Calculated properties

Task: estimate the HSE06 result for triclinic BaMg3Ga2Ge2O10Cl2 (P-1).
Answer: computed smallest direct gap 5.63 eV and crystallographic density D_x 4.32 g/cm^3

Task: estimate the HSE06 result for tetragonal AgNiVO4 (P4122).
Answer: computed smallest direct gap 2.90 eV